First-principles data

cadmium telluride (CdTe), antimony-for-cadmium substitution, net spin 0 μB at charge +1 and 1 μB at charge 0 by DD-r2SCAN (remark: such values missed their lab check) => optical ionization energy (vertical) for electron detrapping from charge 0 1.17 eV, vertical PL energy, valence band hole captured by the defect at q = 0 0.63 eV
fragmentation of surface-bound Ni(CO)4 into Ni(CO)3 and CO adsorbates on Si-terminated NiSi2(111) after preadsorption of 5.2 × 10¹⁴ H atoms/cm², 1.15 nm² cell by harmonic transition-state theory on RPBE//rev-vdW-DF2 (remark: an adsorbed state may be short-lived; may be too fast, as any rise to the separated fragments isn't counted; the reactant is unbound in this method, so this means little) => log10 of the forward rate constant in s⁻¹ at 200 °C 1.8, log10 of the forward rate constant in s⁻¹ at 300 °C 3.5, log10 of the forward rate constant in s⁻¹ at 400 °C 4.7
H interstitial near the interface of SiO2 on both c-plane faces of 4H-SiC (model no. 3), 4.7 Å into the 4H-SiC from interface 2, the C face, (000-1), of 4H-SiC against SiO2, bonded to 1 C at charge +1, bonded to 3 Si at charge -1, Fermi level at the VBM of 4H-SiC, against H2 molecules by HISS (remark: one site in one model; not checked against measurements) => formation energy of the +1 charge state 0.41 eV, formation energy of the 0 charge state 3.17 eV, formation energy of the -1 charge state 4.76 eV
Si(GeH3)3-GeH3 + H2SO5 reaction in water (Si–Ge bond oxidation, cluster model of SiGe), 3 further explicit waters, etchant at 1 mol/L, its parts already together, one-step oxidation by ωB97M-V/SMD//B3LYP-D4 (remark: this method missed its lab check; probably too high, as this functional overestimates saddles with a long O-O bond) => Gibbs energy of the transition state relative to the separated reactants (Si-O forms, Ge-O forms, Si-Ge breaks, O-O breaks and 2 H transfers, 25 °C) 140.2 kJ mol⁻¹